## ZrKO3 [C2/m, No. 12]
r2SCAN meta-GGA results
remark: doubtful: two programs disagree under PBEsol
heat of formation: -2.73 eV per atom